Benchmark for Ta2GaC MAX phase (P63/mmc)

### Lattice constant a
| source | value | notes |
|---|---|---|
| DFT-r2SCAN | 3.107 Å | calculated |
| DFT-PBEsol | 3.096 Å | calculated |
| DFT-PBE | 3.122 Å | calculated |
| expt. | 3.1 Å | MAX phase |

### Density
| source | value | notes |
|---|---|---|
| DFT-r2SCAN | 13 g/cm³ | calculated |
| DFT-PBE | 12.79 g/cm³ | calculated |
| DFT-PBEsol | 13.17 g/cm³ | calculated |
| r2SCAN+rVV10 | 13.1 g/cm³ | calculated |
| expt. | 13.05 g/cm³ | theoretical density from lattice parameters |
| expt. | 13.01 g/cm³ | X-ray diffraction |

### Lattice constant c
| source | value | notes |
|---|---|---|
| DFT-PBEsol | 13.5 Å | calculated |
| DFT-r2SCAN | 13.56 Å | calculated |
| DFT-PBE | 13.63 Å | calculated |
| expt. | 13.57 Å | X-ray diffraction |